First-principles data

With HSE06, we obtain for ordered Mg0.2Cd0.8Se (space group R3m, no. 160) (+2.4% isotropic strain within the (0001) plane) a lowest optical phonon at the zone centre (negative if imaginary) of 27.01 cm⁻¹.